DFT results

Br2 Li5 N1 in Immm, at 12 GPa by r2SCAN+D4 -> lowest optical phonon frequency at Γ (imaginary shown as negative) 106.6 1/cm, average electronic part of the relative permittivity 3.858, static refractive index n(0) averaged over directions 1.964